Calculated properties

[DFT (r2SCAN)] RbTe [Pbam, orthorhombic]: me* = 0.93 m₀
[MACE-MPA-0 (machine-learned potential)] Au5Cu3 [I4mm, tetragonal], at a pressure of 2 GPa: atomic volume = 15.7 Å3/atom
[PBE+U] Co2PbF10 [C2]: lattice parameter a = 8.773 Å, cell parameter along the b axis = 6.469 Å, c-axis length = 7.600 Å, interaxial angle β in the conventional cell = 116.0 degrees
[DFT (PBEsol)] EuPt5 [P6/mmm, hexagonal]: magnetic moment per atom = 1.09 μ_B/atom